Simulation summary

formula & symmetry & method & HSE06 migration energy for three-dimensional vacancy-mediated F diffusion [eV] \\
\hline
F6 Pd1 Zn1 & R$\bar{3}$ & a search for hops corrected in HSE06 (with a learned potential, which alone relaxed some or all structures) & 1.266 \\